DFT results

[transition-state theory with Eckart tunneling on PW6B95-D3(BJ)//ωB97X-D3(BJ)] the gas-phase protolysis Pt(CH3)CpI2 + HI → PtCpI3 + CH4 (remark: the same calculation in ωB97M-V missed its lab check on rates): log10 of the bimolecular rate constant in cm³/(molecule·s) at 100 °C (high-pressure limit) = -32.2, log10 of the bimolecular rate constant in cm³/(molecule·s) at 200 °C (high-pressure limit) = -28.3, log10 of the bimolecular rate constant in cm³/(molecule·s) at 300 °C (high-pressure limit) = -25.7, log10 of the bimolecular rate constant in cm³/(molecule·s) at 400 °C (high-pressure limit) = -23.9
[transition-state theory with Eckart tunneling on ωB97M-V//ωB97X-D3(BJ) (ωB97X-V for some structures)] gas-phase metathesis of WBr5 with SiH3N(CH3)2 to form W(N(CH3)2)Br4 and SiH3Br (remark: not checked against measurements; overstated, as the saddle lies below the reactants; strong spin-orbit coupling is left out): log10 of the bimolecular rate constant in cm³/(molecule·s) at 100 °C (high-pressure limit) = -17.9, log10 of the bimolecular rate constant in cm³/(molecule·s) at 200 °C (high-pressure limit) = -17.7, log10 of the bimolecular rate constant in cm³/(molecule·s) at 300 °C (high-pressure limit) = -17.5, log10 of the bimolecular rate constant in cm³/(molecule·s) at 400 °C (high-pressure limit) = -17.3
[transition-state theory with Eckart tunneling on ωB97M-V//ωB97X-D3(BJ)] homogeneous gas reaction WOF4 + SiF2 → WO(SiF3)F3 (bond insertion) (remark: this method missed its lab check on rates; overstated, as the saddle lies below the reactants; may be far slower at low pressure): log10 of the bimolecular rate constant in cm³/(molecule·s) at 100 °C (high-pressure limit) = -14.7, log10 of the bimolecular rate constant in cm³/(molecule·s) at 200 °C (high-pressure limit) = -14.6, log10 of the bimolecular rate constant in cm³/(molecule·s) at 300 °C (high-pressure limit) = -14.5, log10 of the bimolecular rate constant in cm³/(molecule·s) at 400 °C (high-pressure limit) = -14.4
[transition-state theory with Eckart tunneling on PBE0-D3(BJ)//ωB97X-D3(BJ) (ωB97X-V for some structures)] the gas-phase protolysis Ru(acac)2(CO)2 + HCl → Ru(acac)Cl(CO)2 + Hacac, Hacac: acetylacetone (enol), acac: acetylacetonate (remark: the same calculation in ωB97M-V missed its lab check on rates): log10 of the bimolecular rate constant in cm³/(molecule·s) at 100 °C (high-pressure limit) = -23.1, log10 of the bimolecular rate constant in cm³/(molecule·s) at 200 °C (high-pressure limit) = -21.0, log10 of the bimolecular rate constant in cm³/(molecule·s) at 300 °C (high-pressure limit) = -19.7, log10 of the bimolecular rate constant in cm³/(molecule·s) at 400 °C (high-pressure limit) = -18.7
[transition-state theory with Eckart tunneling on PW6B95-D3(BJ)//ωB97X-D3(BJ)] gas-phase ligand exchange PtH(CH3)2Cp + BH3 → PtH2(CH3)Cp + BH2CH3 (remark: not checked against measurements; a lower saddle may exist): log10 of the bimolecular rate constant in cm³/(molecule·s) at 100 °C (high-pressure limit) = -22.4, log10 of the bimolecular rate constant in cm³/(molecule·s) at 200 °C (high-pressure limit) = -20.6, log10 of the bimolecular rate constant in cm³/(molecule·s) at 300 °C (high-pressure limit) = -19.4, log10 of the bimolecular rate constant in cm³/(molecule·s) at 400 °C (high-pressure limit) = -18.5
[transition-state theory with Eckart tunneling on ωB97M-V//ωB97X-D3(BJ)] gas-phase ligand exchange between MoOCl4 and Ga(CH3)3 to form MoO(CH3)Cl3 and Ga(CH3)2Cl (remark: not checked against measurements; overstated, as the saddle lies below the reactants): log10 of the bimolecular rate constant in cm³/(molecule·s) at 100 °C (high-pressure limit) = -15.4, log10 of the bimolecular rate constant in cm³/(molecule·s) at 200 °C (high-pressure limit) = -15.4, log10 of the bimolecular rate constant in cm³/(molecule·s) at 300 °C (high-pressure limit) = -15.4, log10 of the bimolecular rate constant in cm³/(molecule·s) at 400 °C (high-pressure limit) = -15.3
[transition-state theory with Eckart tunneling on PW6B95-D3(BJ)//ωB97X-D3(BJ)] gas-phase ligand exchange between WOF4 and SiH(CH3)3 to form WH(O)F3 and SiF(CH3)3 (remark: not checked against measurements): log10 of the bimolecular rate constant in cm³/(molecule·s) at 100 °C (high-pressure limit) = -22.4, log10 of the bimolecular rate constant in cm³/(molecule·s) at 200 °C (high-pressure limit) = -20.8, log10 of the bimolecular rate constant in cm³/(molecule·s) at 300 °C (high-pressure limit) = -19.7, log10 of the bimolecular rate constant in cm³/(molecule·s) at 400 °C (high-pressure limit) = -19.0
[transition-state theory with Eckart tunneling on PBE0-D3(BJ)//ωB97X-D3(BJ)] MoCl3 + GeH3Cl abstraction channel of the gas-phase MoCl4 + GeH3 reaction (remark: not checked against measurements; overstated, as the saddle lies below the reactants): log10 of the bimolecular rate constant in cm³/(molecule·s) at 100 °C (high-pressure limit) = -10.7, log10 of the bimolecular rate constant in cm³/(molecule·s) at 200 °C (high-pressure limit) = -11.4, log10 of the bimolecular rate constant in cm³/(molecule·s) at 300 °C (high-pressure limit) = -11.8, log10 of the bimolecular rate constant in cm³/(molecule·s) at 400 °C (high-pressure limit) = -12.1
[transition-state theory with Eckart tunneling on PW6B95-D3(BJ)//ωB97X-D3(BJ)] gas-phase reaction Zn(C2H5)(OH) + H2O → Zn(OH)2 + C2H6 (remark: the same calculation in ωB97M-V missed its lab check on rates): log10 of the bimolecular rate constant in cm³/(molecule·s) at 100 °C (high-pressure limit) = -25.5, log10 of the bimolecular rate constant in cm³/(molecule·s) at 200 °C (high-pressure limit) = -23.1, log10 of the bimolecular rate constant in cm³/(molecule·s) at 300 °C (high-pressure limit) = -21.4, log10 of the bimolecular rate constant in cm³/(molecule·s) at 400 °C (high-pressure limit) = -20.2
[transition-state theory with Eckart tunneling on PW6B95-D3(BJ)//ωB97X-D3(BJ) (ωB97X-V for some structures)] gas-phase reaction RuO(NH2)2F2 + NH3 → RuO(NH2)3F + HF (remark: the same calculation in ωB97M-V missed its lab check on rates): log10 of the bimolecular rate constant in cm³/(molecule·s) at 100 °C (high-pressure limit) = -18.5, log10 of the bimolecular rate constant in cm³/(molecule·s) at 200 °C (high-pressure limit) = -17.5, log10 of the bimolecular rate constant in cm³/(molecule·s) at 300 °C (high-pressure limit) = -16.9, log10 of the bimolecular rate constant in cm³/(molecule·s) at 400 °C (high-pressure limit) = -16.4
[transition-state theory with Eckart tunneling on r2SCAN-D4//ωB97X-D3(BJ)] gas-phase oxidative addition Rh(MeC(NMe)2)(CO)2 + SiH2Cl2 → Rh(MeC(NMe)2)(SiH2Cl)Cl(CO)2, Me-amd: N,N'-dimethylacetamidinate (remark: the same calculation in ωB97M-V missed its lab check on rates; a lower saddle may exist; may be far slower at low pressure): log10 of the bimolecular rate constant in cm³/(molecule·s) at 100 °C (high-pressure limit) = -25.3, log10 of the bimolecular rate constant in cm³/(molecule·s) at 200 °C (high-pressure limit) = -23.2, log10 of the bimolecular rate constant in cm³/(molecule·s) at 300 °C (high-pressure limit) = -21.9, log10 of the bimolecular rate constant in cm³/(molecule·s) at 400 °C (high-pressure limit) = -20.9
[transition-state theory with Eckart tunneling on ωB97M-V//ωB97X-D3(BJ)] gas-phase SiHCl3 activation by Pt(CH2CHCH2)2 through oxidative addition to yield PtH(CH2CHCH2)2(SiCl3) (remark: this method missed its lab check on rates; may be far slower at low pressure): log10 of the bimolecular rate constant in cm³/(molecule·s) at 100 °C (high-pressure limit) = -19.6, log10 of the bimolecular rate constant in cm³/(molecule·s) at 200 °C (high-pressure limit) = -18.7, log10 of the bimolecular rate constant in cm³/(molecule·s) at 300 °C (high-pressure limit) = -18.1, log10 of the bimolecular rate constant in cm³/(molecule·s) at 400 °C (high-pressure limit) = -17.6